Computed values

gas-phase ligand exchange Cu(dmap)2 + SiH3N(CH3)2 → Cu(N(CH3)2)(dmap) + SiH3OCH(CH2N(CH3)2)(CH3), dmap: 1-dimethylamino-2-propoxide by collision-limit rate theory on r²SCAN-D4//ωB97X-D3(BJ) (remark: not checked against measurements; no saddle was found, and the real rate may be far lower; a second search found a slower path, over a saddle) → log10 of an upper bound on the rate constant in cm³ molecule⁻¹ s⁻¹ (100 °C, high-pressure limit) -13.7, log10 of an upper bound on the rate constant in cm³ molecule⁻¹ s⁻¹ (200 °C, high-pressure limit) -12.4, log10 of an upper bound on the rate constant in cm³ molecule⁻¹ s⁻¹ (300 °C, high-pressure limit) -11.6, log10 of an upper bound on the rate constant in cm³ molecule⁻¹ s⁻¹ (400 °C, high-pressure limit) -11.1
MoCp(CO)2(NO) adsorbed on Mo(321) precovered with 6.6 CO per nm², periodic surface cell of 1.67 square nanometres by r²SCAN+rVV10//rev-vdW-DF2 (remark: the same calculation in rev-vdW-DF2 missed its lab check on clean surfaces) → adsorption energy (negative if bound) -5.51 eV
amorphous Ga-Zn-O with Ga:Zn = 1:1, O atom (bonded to 1 Ga and 3 Zn; 3.98 Å from the defect) at an O vacancy (charge 0; the missing O was bonded to 1 Ga and 2 Zn; nearest metals Ga at 1.5 Å, Zn at 1.8 Å, Zn at 2.1 Å, Ga at 2.8 Å and Ga at 3.3 Å) by LAK on r²SCAN geometries (remark: such values missed their lab check; a learned potential made the glass) → quadrupole coupling C_Q of ¹⁷O 2.12 MHz
ligand redistribution WH(O)2Cl(g) + BH3(g) → WH2(O)2(g) + BH2Cl(g) by ωB97X-D3(BJ) → W-H distance (new bond in the first product) 1.73 Å, W-H Mayer bond order (new bond in the first product) 0.97, Hirshfeld charge on the W in the first product 0.78 e